According to PBEsol on HSE06 geometries, the C–Mg complex (C$_{\mathrm{Si}}$–Mg$_{\mathrm{Si}}$) in alpha-quartz silicon dioxide (charge -1, spin 1/2, about C1 symmetry, nucleus: Mg with 4 O at 1.87 to 2.00 Å, part of the defect, 3.67 Å from the atom with the most spin) (remark: the isotropic part lacks core polarization) has an isotropic ²⁵Mg hyperfine coupling a of 0.53 MHz and an axial ²⁵Mg hyperfine coupling b (A∥ = a + 2b) of -0.08 MHz.
At the HSE06 on r2SCAN geometries level, an In atom (neighbours O at 1.99, 2.12 and 2.20 Å; H at 1.81 Å; nearest metal Ga at 3.17 Å; 1.81 Å from the defect) at an O vacancy holding one H (charge +1; as H on metal; the missing O was bonded to 3 In and 1 Zn; nearest metals In at 2.1 Å, In at 2.3 Å, In at 2.4 Å, Zn at 2.4 Å and Zn at 3.0 Å) in InGaZnO$_4$ in the amorphous state (remark: such values missed their lab check, which had only other elements; a learned potential made the glass) shows a quadrupole coupling C_Q of ¹¹⁵In of -382 MHz and a field-gradient asymmetry η of 0.42.
At the ωB97M-V//ωB97X-D3(BJ) level, the TeH⁻ + CF$_3$ channel of dissociative attachment to TeH(CF$_3$) in the gas phase (remark: not checked against measurements) shows a thermochemical threshold energy at 0 K of 0.21 eV.
According to ωB97M-V//r2SCAN+rVV10, AlMeCl2 adsorbed on bare Si(100), with buckled dimers (p(2×2)) (coverage 0.85 per nm², reacted: split into AlCl2 (on Si) and CH3 (on Si), 1 Al-C bond opened) (remark: the same calculation in r2SCAN+rVV10 missed its lab check; counts from the monomer, though the vapour can be largely dimers; other products may be lower) has a reactive adsorption energy from the gas (negative if exothermic) of -2.66 eV.
According to r2SCAN-D4/SMD//B3LYP-D4 with no outer waters, the aqueous conversion of [FeF(H2O)5]⁺ (octahedral, quintet) to [FeF(H2O)4]⁺ (trigonal bipyramidal, quintet) (water in the balanced reaction taken as liquid) (remark: not checked against measurements) has a standard Gibbs energy change at 25 °C of 11.6 kJ/mol.
At the HSE06 + Boltzmann transport with a constant mean free path level, NiB (Cmcm) (r2SCAN structure, axes a < c < b) (remark: the same calculation in r2SCAN missed its lab check) shows an apparent carrier density from the size of the mean Hall coefficient at 295 K of 4.92 ×10²² cm⁻³ and a Hall mobility at 295 K per nm of mean free path of 1.17 cm²/(V s).
At the transition-state theory on r2SCAN+rVV10 level, the reaction Ta(NMe2)5 → Ta(NMe2)4* + NMe2* (Ta(NMe2)5 = pentakis(dimethylamido)tantalum) on amorphous Al2O3 with 7.2 OH per nm² (1.11 nm² cell, gas at 10 Pa) (remark: this method missed its lab check on sticking probabilities; a higher saddle may lie on the way; a lower path may exist; crowded by its periodic images; includes a rearrangement of the surface; one patch of a glass that a learned potential made; other bonds change too; the slab has a lower form; with estimated vibrations) shows a log10 of the prefactor of the reaction from the adsorbed state in s⁻¹ (250 °C) of 15.1 and a log10 of the rate constant of the reaction from the adsorbed state in s⁻¹ (250 °C) of -12.4.
At the PBEsol ΔSCF on r2SCAN+rVV10 geometries level, a Hf atom (in C6H18HfN3; bonded to 3 N, and to Si of the surface) of the adsorbed product of the step Si-H* + Hf(NMe2)4 → Si-Hf(NMe2)3* + HNMe2 on Si0.5Ge0.5(100)-(2×1), with one H on each dimer atom (coverage 0.82 per nm²) (remark: not checked against measurements; one random arrangement of the alloy; the product may have lower forms; less sure for a transition metal in a compound) shows a core-level Hf 4f7/2 binding-energy shift (relative to Hf bonded to 4 N in gaseous Hf(NMe2)4) of -0.17 eV.
At the HSE06 hybrid DFT level, a C vacancy near the SiO$_2$-covered polar faces of 4H-SiC (in 4H-SiC, 6.4 Å from Si-face SiO$_2$/4H-SiC(0001) interface 1, site coordinated by 4 Si) (remark: one site in one model) shows a net spin moment (charge state -2) of 0.00 μB and a shortest distance across the vacancy, Si-Si (charge state -2) of 2.46 Å.
According to rev-vdW-DF2, *CHNH → *CNH + *H on the Al/Ir-terminated IrAl(110) facet has a C-H distance in the transition state (breaking bond) of 1.44 Å, a magnitude of the transition state's imaginary frequency (rigid slab) of 713 cm-1, a net Bader charge on the adsorbate in the transition state of -0.74 e and a zero-point correction to the forward barrier of -0.17 eV.
At the RPBE at r2SCAN's lattice level, the C interstitial in β-silicon nitride (charge +4, Cs symmetry, local vibrational mode: the highest of 2, mainly a stretch of N-C) shows a harmonic wavenumber of 1410 cm-1.
At the ωB97M-V/SMD//B3LYP-D4 level, the wet-etch step in which aqueous HF$_2$⁻ breaks the Si-N bond of the SiBN cluster model Si(NH$_2$)$_3$-NHBH$_2$ (associative pathway, 3 additional explicit waters, etchant concentration 1 mol/L) (remark: this method missed its lab check; probably overstates the barrier, as another protonated group would leave first; a lower path may exist; ωB97M-V's Si-N barriers are far below those from measured etch rates) shows a Gibbs energy barrier at 25 °C (largest rise from the reactants or any minimum reached first) of 88.8 kJ/mol, a log10 of the Eyring rate per bond in s⁻¹ (25 °C, 1 mol/L of etchant) of -2.8 and a log10 of the second-order Eyring rate constant per bond in L mol⁻¹ s⁻¹ (25 °C, dilute limit) of 0.8.
At the ωB97M-V//ωB97X-D3(BJ) level, gaseous Ni(NMe2)2 (name: bis(dimethylamido)nickel) shows a Ni 3d share of the extra electron's orbital in the relaxed anion of 74 %, a Ni 4s share of the extra electron's orbital in the relaxed anion of 22 % and a root-mean-square radius of the extra electron's orbital in the relaxed anion of 1.2 Å.
At the r2SCAN meta-GGA level, a periodically ordered alloy containing 1 Ge_Ga per 8 Ga lattice sites in gallium(III) arsenide (GaAs) (F$\bar{4}$3m) (F$\bar{4}$3m Ga$_7$GeAs$_8$ cell, zero net charge, [111] tensile loading, transverse and shear stresses relaxed) shows a true tensile stress (at 15% tensile strain) of 11.5 GPa, a true tensile stress (at 16.7% tensile strain) of 11.7 GPa, a true tensile stress (at 17.5% tensile strain) of 11.6 GPa, a true tensile stress (at 18.8% tensile strain) of 11.4 GPa and a true tensile stress (at 20% tensile strain) of 10.9 GPa.
According to r2SCAN meta-GGA, interstitial O in amorphous Ga2O3 (at a site where it rests at charge 0 as a peroxide ion, with O bonded to Ga at 1.88 Å, Ga at 2.08 Å, and O bonded to Ga at 1.88 Å, Ga at 2.01 Å, Fermi level at the conduction band minimum, against ½O2) (remark: a learned potential made the glass; not checked against measurements, and a related check on crystals missed; a single hole may be bound too weakly; one site in one model; a lower form of another sort isn't counted) has a formation energy (charge -1) of -0.45 eV.
At the r2SCAN+rVV10 level, a shorted capacitor of tetragonal (P4mm) BaTiO3 (001) between Ru-ended RuAl(001) electrodes (17 cation planes thick, ending in TiO2, CsCl-type RuAl strained to fit the film, abrupt single-domain model, planes counted from the interface that the polarization points away from) (remark: not checked against measurements; the electrode is strained by up to 5.9%) shows a mean cation Bader charge in cation plane 7 of 2.30 e, a mean cation Bader charge in cation plane 8 of 1.56 e, a mean cation Bader charge in cation plane 9 of 2.30 e, a mean cation Bader charge in cation plane 10 of 1.56 e, a mean cation Bader charge in cation plane 11 of 2.30 e and a mean cation Bader charge in cation plane 12 of 1.56 e.
According to r2SCAN meta-GGA, an O atom (bonded to 3 In and 1 Ga; 3.57 Å from the defect) at an O vacancy holding one H (charge -1; as H on metal; the missing O was bonded to 1 In and 2 Ga; nearest metals Ga at 1.9 Å, Ga at 2.0 Å, In at 2.2 Å, In at 3.1 Å and Ga at 3.2 Å) in amorphous In-Ga oxide (In:Ga = 1:1) (remark: not checked against measurements; a learned potential made the glass; it may ionize in a larger cell; metals trap two of the electrons, and in HSE06 such forms are almost never as stable as charge +1; without the cell's charged background, about 0.2 eV higher per unit of positive charge; with the core hole its sign may differ) has an initial-state O 1s binding-energy shift (relative to its element's mean in the defect-free film) of 0.37 eV and an initial-state O 1s binding-energy shift (relative to the same atom without the defect) of -0.20 eV.
At the scalar-relativistic CCSD(T) level, an isolated neutral Zn–Te atom pair (lowest state found, referenced to the free atoms) (remark: not checked against measurements) shows an interaction energy (2.2 Å apart) of -0.610 eV and an interaction energy (2.4 Å apart) of -0.760 eV.
At the r2SCAN+rVV10 level, t-phase (P42/nmc) HfO$_2$ with Y and Sc dopants on 6.25% and 6.25% of the cation sites and compensating vacancies on 3.12% of the O sublattice (stress-free, Hf$_{28}$Y$_2$Sc$_2$O$_{62}$ SQS supercell, one configuration) (remark: not checked against measurements; the tetragonal cell is distorted, and is tetragonal only on average) shows a Hill bulk modulus of 219 GPa and a Hill shear modulus of 85 GPa.
According to scalar-relativistic Hartree-Fock, an isolated neutral Ga–Br atom pair (lowest state found, referenced to the free atoms) (remark: not checked against measurements) has an interaction energy (2 Å apart) of -1.988 eV.
According to harmonic transition-state theory on RPBE//rev-vdW-DF2, the reaction TiBr2* → TiBr* + Br* on Si-terminated C49-TiSi2(021) (axes a < c < b) has a log10 of the forward rate constant in s⁻¹ (200 °C) of 12.2, a log10 of the forward rate constant in s⁻¹ (300 °C) of 12.2, a log10 of the forward rate constant in s⁻¹ (400 °C) of 12.2 and a log10 of the backward rate constant in s⁻¹ (300 °C, per site at unit coverages) of 9.3.
At the HSE06 hybrid DFT level, C on Zr's site in monoclinic ZrO2 (P21/c) (neutral, C relaxed off the site, like an interstitial beside a vacancy) shows a distance from C to O (the nearest O among the neighbors of C and of its starting site) of 1.25 Å, a stretching force constant between C and O (the nearest O among the neighbors of C and of its starting site) of 40.8 eV/Å², a distance from C to O (the 2nd nearest O among the neighbors of C and of its starting site) of 1.28 Å, a stretching force constant between C and O (the 2nd nearest O among the neighbors of C and of its starting site) of 39.4 eV/Å², a distance from C to O (the 3rd nearest O among the neighbors of C and of its starting site) of 1.33 Å and a stretching force constant between C and O (the 3rd nearest O among the neighbors of C and of its starting site) of 31.6 eV/Å².
At the LAK on r2SCAN geometries level, a Zn atom (bonded to 4 O; 2.27 Å from the defect) at an O vacancy holding two H (charge +2; as one H on metal and a hydroxyl; the missing O was bonded to 1 In and 3 Zn; nearest metals Zn at 1.8 Å, In at 2.0 Å, Zn at 2.4 Å, Zn at 2.4 Å and In at 3.6 Å) in amorphous In-Ga-Zn oxide (In:Ga:Zn = 5:1:6) (remark: such values missed their lab check; a learned potential made the glass; includes a lasting rearrangement of the glass; the sign means little, as η is near 1) shows a quadrupole coupling C_Q of ⁶⁷Zn of 14.1 MHz.
At the HSE06 hybrid DFT level, the vacancy–H complex (Vac$_{\mathrm{C}}$–H$_{\mathrm{i}}$) in 4H-silicon carbide (4H polytype, charge 0, spin 1/2, on the quasi-cubic site of C, about Cs symmetry, nucleus: Si with 4 C at 1.88 to 1.90 Å, 3.14 Å from the atom with the most spin) shows a net spin on the atom (in its Voronoi cell) of 0.006 electrons, a net s spin on the atom (in its PAW sphere) of 0.002 electrons and a net p spin on the atom (in its PAW sphere) of 0.003 electrons.